DFT results

## NaSnIrH6 (P3m1)
HSE06 results
calculated band gap: 2.43 eV